First-principles data

formula; space group; system; method; remark; result
amorphous InGaZnO4 with 6.9 OH per nm²; -; "O atom (in AlClHO; bonded to H and Al, and to Zn of the surface) of the adsorbed product of the step O-AlCl2* + H2O → O-AlCl(OH)* + HCl (earlier: AlCl3 monomer binds at O-H and loses Cl as HCl), coverage 0.86 per nm²"; r2SCAN ΔSCF on r2SCAN+rVV10 geometries; "not checked against measurements; one small patch, and a learned potential made the glass; the surface is metastable, as it has a lower form; the product may have lower forms"; "shift in O 1s core ionisation energy relative to oxygen attached to 2 H in H₂O gas -3.23 eV; O 1s CLS in the initial-state approximation, relative to O bonded to 2 H in an isolated H₂O molecule -0.35 eV; final-state term of ΔBE(O 1s) vs. gas-phase H₂O (reference O bonded to 2 H) -2.88 eV"
amorphous HfO₂ with 6.7 OH/nm²; -; "tricarbonyl(trimethylenemethane)ruthenium adsorbed on a full inhibitor layer of acetic acid (bound by AcOH + OH* → C2H3O2* + H2O; 6.7 per nm²), less one molecule per cell,, A = 1.19 nm² per cell"; transition-state theory on ωB97M-V//r2SCAN+rVV10; "not checked against measurements; one patch of a glass that a learned potential made; with estimated vibrations"; log10 of the rate constant for non-dissociative desorption in s⁻¹ at 150 °C 12.2
amorphous MoO₃ with 4.1 OH/nm² (model of the native oxide on Mo); -; "reaction C3H9OSi* + H2 → C3H10OSi + H* at a full inhibitor layer of (dimethylamino)trimethylsilane (bound by SiMe3(NMe2) + H* → SiC3H9* + C2H7N; 2.7 per nm²), lateral cell area 1.46 nm², under 10 Pa of gas"; transition-state theory on rev-vdW-DF2//r2SCAN+rVV10; "r2SCAN+rVV10 missed its lab check on layers' densities and losses; a higher saddle may lie on the way; one patch of a glass that a learned potential made"; "Arrhenius activation energy at 250 °C, relative to the adsorbed state 1.21 eV; common logarithm of the forward reaction rate coefficient (per second, from the adsorbed state) at 250 °C -0.4; lg(k_rev/s⁻¹), T = 250 °C 8.1; decadic logarithm of the reaction probability per incident molecule at 250 °C -15.2"
amorphous SiO₂ with 4.1 OH/nm²; -; "reaction [C4H9O3P]H* + HfCp2Me2 → [C4H9O3P]Hf(C5H5)2Me* + CH4 (HfCp2Me2 = bis(cyclopentadienyl)dimethylhafnium) at a full inhibitor layer of butylphosphonic acid (bound by BuPO3H2 + OH* → PC4H10O3* + H2O; 3.4 per nm²), lateral cell area 1.45 nm², under 10 Pa of gas"; transition-state theory on rev-vdW-DF2//r2SCAN+rVV10; "not checked against measurements; one patch of a glass that a learned potential made; the slab has a lower form; with estimated vibrations"; "log10 of the net turnover frequency in s⁻¹ at 150 °C, neglecting competing reactions -1.0; log10 of the net turnover frequency in s⁻¹ at 250 °C, neglecting competing reactions -1.1; log10 of the net turnover frequency in s⁻¹ at 350 °C, neglecting competing reactions -1.2"
gaseous Mo(O2CH); -; name: (formato)molybdenum; ωB97M-V//ωB97X-D3(BJ); a ground state's spin is unsure; change in anion energy upon geometry optimization from the neutral structure -0.30 eV
GaF₃(011̄2) at its fivefold site; -; ligand transfer F* + SiCl2(CH3)2 → Cl* + SiFCl(CH3)2, which hands Cl to a top Ga atom (originally bonded to 5 F), surface area of 2.01 nm² per cell; r2SCAN+rVV10; not checked against measurements; "adsorption energy of the reactant in the initial state, negative when bound -1.12 eV; energy of the adsorbed product state with respect to the separated reactants -1.66 eV"
tetragonal TaP; #109; isolated 1.14 nm thick (001) slab, 8 atomic planes, top and bottom surfaces differ, upper one terminated by Ta; r2SCAN; "magnetic here, unlike the bulk, perhaps spuriously; functionals differ widely on its moments"; "maximum magnetic moment per atomic site 0.76 Bohr magnetons; lowest site magnetic moment (largest moment taken as positive) -0.04 Bohr magnetons; signed sum of atomic magnetic moments in the 8-atom cell 0.81 Bohr magnetons"
vacant O site at the (100)-oriented 180° domain wall in tetragonal-phase PbTiO₃; -; coherently strained on SrTiO₃, defect in the +2 charge state at (0.5, 0.5, 0) of the non-polar reference cell, areal defect density on the wall 1/65 Å⁻², flat-wall migration; LDA on r2SCAN+rVV10 geometries; "not checked against measurements; the defect partly reverses its neighbours; uncorrected for its images' field, which can attract the wall; may not be converged with the cell's length"; "ΔE‡ of the domain-wall step through the defect, easier direction 0.229 eV; domain-wall step barrier through the defect, harder direction 0.229 eV; overall energy barrier for the domain wall to pass the defect, easier direction 0.612 eV; overall energy barrier for the domain wall to pass the defect, harder direction 0.613 eV"
β-Si3N4(0001) with 6.0 OH and 6.0 NH per nm²; -; "reaction C4H12NOSi* + H* → C4H13NOSi at a full inhibitor layer of bis(dimethylamino)dimethylsilane (bound by SiMe2(NMe2)2 + H* → SiC4H12N* + C2H7N; 2.0 per nm²), 1.50 nm² cell"; transition-state theory on optB88-vdW//r2SCAN+rVV10; "r2SCAN+rVV10 missed its lab check on layers' densities and losses; the products lie above the transition state; the slab has a lower form"; "Arrhenius activation energy for the forward reaction (250 °C) 2.54 eV; log10 of the forward reaction rate constant in s⁻¹, T = 250 °C -13.3"
the reaction CH2C(O)CHCCH* → CH2CCHCCH* + O* on Al/Ir-terminated IrAl(110); -; -; harmonic transition-state theory on optB88-vdW//rev-vdW-DF2; the same calculation in rev-vdW-DF2 missed its lab check on barriers; "log10(k_f/s⁻¹) at 200 °C -1.3; log10(k_f/s⁻¹) at 300 °C 1.2; log10(k_f/s⁻¹) at 400 °C 3.0; log10 of the reverse rate constant in s⁻¹ at 300 °C, per site at unit coverages 2.6"
otherwise H-covered GaN(0001); -; reaction CH3* + H* → CH4(g) (recombinative desorption) at two neighbouring top atoms (In-CH3 and Ga-H), H on three top atoms in four, 1.05 nm² cell; transition-state theory on rev-vdW-DF2//r2SCAN+rVV10; r2SCAN+rVV10 missed its lab check on barriers; "log10 of the rate constant in s⁻¹ at 700 °C 0.7; log10 of the rate constant in s⁻¹ at 900 °C 2.8; log10 of the rate constant in s⁻¹ at 1100 °C 4.3"
amorphous Al2O3 on monolayer MoS2; -; "O atom (bonded to 1 H at 0.97 Å and 2 Al at 1.76 to 1.96 Å; 2.1 Å into the amorphous Al2O3 from the interface) in a stack"; r2SCAN ΔSCF on HSE06+D3(BJ) geometries; "atoms' shifts narrowly missed their lab check; one small model of the interface"; O 1s binding energy shift relative to the average inside the amorphous Al₂O₃ 1.00 eV
diffusion of the Si vacancy along the coincidence interface of tetragonal MoSi2(110) with N-terminated TiN(111); -; 4:9 heterointerface supercell, azimuthal angle 0.1°, misfit strain of 0.9% and 0.6% accommodated in TiN; r2SCAN; "this method missed its lab check; an idealized interface"; segregation energy of the defect from the MoSi₂ lattice interior (negative = trapped at the boundary) -1.70 eV
dimer-reconstructed Si(100)-(2×1) surface with each dimer atom capped by one F; -; "etch step (*Si)GeF3 + *Si-F → *Si + *Si + GeF4(g) (GeF4 leaving, with a neighbour's F; once the site has reacted with 2 F2; Ge in place of the reacting Si atom), surface area of 1.18 nm² per cell"; transition-state theory on RPBE//r2SCAN+rVV10; r2SCAN+rVV10 missed its lab check on barriers; "log10 of the rate constant for crossing the barrier (in s⁻¹) at 25 °C -19.0; log10 of the rate constant for crossing the barrier (in s⁻¹) at 250 °C -4.9; log10 of the rate constant for crossing the barrier (in s⁻¹) at 600 °C 2.5"
L12 Al3Sc; Pm-3m; In on Sc's site; RPBE; not checked against measurements; isotropic elastic dipole (positive for lattice expansion) 5.4 eV
amorphous In-Ga-Zn oxide (In:Ga:Zn = 4:2:3); -; "O atom (neighbours Ga at 1.88 Å (which has 4 O), In at 2.05 Å (5 O), In at 2.06 Å (5 O); 2.43 Å from the defect) at an O vacancy (charge 0; the missing O was bonded to 3 In and 1 Zn; nearest metals Zn at 1.8 Å, In at 2.1 Å, In at 2.6 Å, In at 2.7 Å and Ga at 3.1 Å)"; LAK with a full core hole on r2SCAN geometries; "such values missed their lab check; a learned potential made the glass"; "oxygen K-edge absorption threshold shift ΔE relative to the same atom in the absence of the defect -0.30 eV; change in oxygen K-edge X-ray absorption centroid energy from that of the same atom without the defect 0.18 eV"